compound, symmetry, system, functional, remark, result
Tl₂SnCl₄F₂(110) surface, C2/m, -, r²SCAN+rVV10, -, electron affinity (semilocal DFT) 3.86 eV; semilocal ionization energy 7.90 eV
ScIr₂Ga₇, I4/mmm, -, r²SCAN+rVV10, -, G-modulus 46 GPa; E-modulus 122 GPa
scheelite-type YVO₄, -, Y-site Ca (Ca(Y)), "the study of a defect (r²SCAN, against HSE06's band edges)", -, ΔHf of the defect at EF = E_VBM + Eg/2 in its most favorable growth limit 0.44 eV
Ti₆BN₃, P2₁/m, -, r²SCAN, the magnetic order is undecided, largest site-resolved magnetic moment 0.08 μB; magnetization 0.03 T; abs((N_↑ − N_↓)/(N_↑ + N_↓)) at EF 5 %; E(lowest non-FM order) − E(FM) 0.0 meV per magnetic atom
AgAl5Te8, P-42m, (001) surface, r²SCAN+rVV10, -, ionisation energy 4.88 eV
Tl9SmTe6, I4/m, (100) surface, r²SCAN+rVV10, perhaps lowered by a distortion, surface energy γ 0.35 J/m²
TaV₂C₂, R-3m, dilute-limit Ti incorporation, r²SCAN, -, dissolution energy of titanium -1.43 eV; ΔH_sol(Ti) at saturation -0.32 eV; misfit volume of Ti -2.4 Å³
PbCd₂O₄, Pbam, -, r²SCAN, -, theoretical density 8.77 g cm⁻³; energy above the lowest-energy combination of other phases -13 meV per atom; cohesive energy (E_coh) 3.48 eV/atom
Cu₂HgSiTe₃Se, Cm, -, "the study of doping limits (r²SCAN+rVV10, against HSE06's band edges)", -, n-type Fermi-level limit below EC 0.297 eV; p-type doping limit relative to the valence band maximum -0.16 eV
Cs₂NiO₂, I4/mmm, -, r²SCAN+U+rVV10, -, theoretical band gap 2.76 eV
tetragonal PbTiO₃, P4mm, -, "r²SCAN for the defects, against the other code's G0W0 band edges", -, p-type doping limit above the G0W0 VBM 0.66 eV; depth of the n-type pinning level below the G₀W₀ quasiparticle CBM 0.60 eV
Li5AlSi2O8, C2, -, r²SCAN, -, ΔEf -2.78 eV/atom
CaLaMgTaO₆(10-1) surface, Pc, against: GaAs, "band alignment (HSE06, as a correction to r²SCAN+rVV10)", -, E_CBM − E_CBM(GaAs) at the HSE06 level 2.47 eV; Ev(GaAs) − Ev at the HSE06 level 1.97 eV; lowest carrier injection barrier from GaAs calculated with the HSE06 hybrid functional 1.97 eV
B2 ScPd, -, -, GGA-PBEsol, -, G-modulus 42 GPa; E-modulus 112 GPa
Sc₅S₇, C2/m, P interstitial (Pᵢ), r²SCAN, -, P binding energy (one added atom) -2.08 eV; effective volume of one added phosphorus atom 26.5 Å³; change in total magnetic moment of the cell on adding one P atom 0.00 μB
AgPS, Pnma, -, HSE, -, theoretical band gap 0.89 eV
TlCuTe, P2₁/m, -, r²SCAN+rVV10, -, ΔEf -0.17 eV/atom
Be₃₅PdSe₃₆, Cm, -, r²SCAN, -, volume per atom 18.1 A^3/atom
Sr₄Ru₄O₁₁, Pm, -, r²SCAN, -, theoretical density 6.36 g cm⁻³; energy above the lowest-energy combination of other phases 103 meV per atom; cohesive energy (E_coh) 5.30 eV/atom; density of states at the Fermi energy 0.34 per eV per atom
Lu₂Ge₂O₇(20-1) surface, C2/m, -, r²SCAN, -, surface energy γ 1.14 J/m²
YMn₂C₂, Fddd, -, r²SCAN, -, largest site-resolved magnetic moment 1.88 μB; magnetization 0.00 T; abs((N_↑ − N_↓)/(N_↑ + N_↓)) at EF 0.00 %; E(lowest non-FM order) − E(FM) -35 meV per magnetic atom
CeNi₃Zn₂, P6/mmm, -, r²SCAN, the magnetic order is undecided, net spin moment 0.00 Bohr magnetons per atom
Fe₂(C₂H₁₀N₂)(SO₄)₂F₂·2H₂O, P-1, -, r²SCAN+rVV10, -, net spin moment 0.00 Bohr magnetons per atom
Hg₃TeS₂, Cc, -, r²SCAN, -, volume per atom 28.9 A^3/atom
NbVO5, P4/nmm, -, DD-r²SCANH with spin-orbit coupling, -, theoretical band gap 3.70 eV
CaCdW₂O₈, I-4, -, r²SCAN+rVV10, -, net spin moment 0.00 Bohr magnetons per atom
Hg5Te4S, Imm2, -, r²SCAN+rVV10, -, volume per atom 32.7 A^3/atom
SrZn₄Ge₃, P4/mmm, -, r²SCAN, -, mean E_vac for a set of vacancies 0.47 eV
Zr₄CoCu, P4/mcc, -, LDA, -, net spin moment 0.00 Bohr magnetons per atom
LaZrPd₆, P4/mmm, -, r²SCAN, -, net spin moment 0.00 Bohr magnetons per atom
Li₄LaP₂, R-3m, -, r²SCAN, -, bulk modulus B 54 GPa
AgMg₂GaTe₄, I-4, -, HSE, -, volume per atom 32.3 A^3/atom